Calculations on the band of the bend of OH bonded to Si (mixed with the Si-O stretch of OH bonded to Si; motion of the slab's own bonds; the 3rd highest in wavenumber of 3 such; one mode per cell) at the reacting site after the step O-H* + HfCp(NMe2)3 → O-Hf(C5H5)(NMe2)2* + HNMe2 on α-cristobalite SiO2(101) with 4.9 single silanols per nm² (1.6 nm² cell) with r2SCAN+rVV10 (remark: not checked against measurements; the product may have lower forms) yield an infrared intensity (per cell, field normal to the surface) of 1.7 km/mol. Calculations on the band of the symmetric Si-C stretch of CH3 bonded to Si (one mode per cell) at the reacting site after the step SiMe3(NMe2) → SiMe3* + NMe2* on Si₃N₄(0001) (β phase, clean surface) (lateral cell size 1.5 nm²) with rev-vdW-DF2 (remark: not checked against measurements; the product may have lower forms) yield an infrared intensity (per cell, field normal to the surface) of 1.1 km/mol. With r2SCAN+rVV10, we obtain for the band of the symmetric N-C stretch of CH3 bonded to N (one mode per cell) at the reacting site before the step NMe2* → MeN=CH2* + H* (earlier: NMe2 is adsorbed alone) on bare Ru(0001) (1.0 nm² cell) (remark: not checked against measurements) an infrared intensity (per cell, field normal to the surface) of 5.9 km/mol. With rev-vdW-DF2, we obtain for the band of the antisymmetric C-H stretch of CH3 bonded to Si (2 modes per cell) at the reacting site after the step SiHMe3 → SiMe3* + H* on clean Mo(110) (lateral cell size 1.1 nm²) (remark: not checked against measurements; the product may have lower forms) an infrared intensity (per cell, field normal to the surface) of 2.6 km/mol.